DFT results

With LDA on r2SCAN+rVV10 geometries, we obtain for a free-standing (111) film of 5 cation layers cut from polar orthorhombic (Pca21) ZrO2 (polar axis c, with 1 HCl taken up on each face per 46 Å² cell) (remark: not checked against measurements; includes the effect of the field from its faces' net charge; it may have no barrier to the lower form; only metastable) an excess energy per surface area (mean of both faces, relative to the crystal and free HCl at 0 K) of 0.785 J/m² and an energy change from the bare film (per HCl taken up, negative if favorable) of -2.140 eV.